A surface Pt atom (bonded to 12 Pt; 3.5 Å below the surface's top heavy atom; one of 16 alike) of (2×2) phase of fcc-site O on Pt(111) at 1/4 ML coverage was studied in r2SCAN+rVV10, where its shortest bond length Pt-Pt equals 2.75 Å and its longest bond length Pt-Pt equals 2.87 Å.